First-principles data

According to rev-vdW-DF2, the elementary step Al(CH3)I2* + * → Al(CH3)I* + I* on Mo(111) (remark: this method missed its lab check) has an activation energy (Ea) relative to the adsorbed reactant state of 0.07 eV and a transition-state energy relative to the gas-phase reactant of -3.97 eV. At the r2SCAN+rVV10//rev-vdW-DF2 level, AlH2(N(CH3)3)* → AlH(N(CH3)3)* + H* on Ru(0001) (remark: the same calculation in rev-vdW-DF2 missed its lab check) shows an activation energy (Ea) relative to the adsorbed reactant state of 0.12 eV.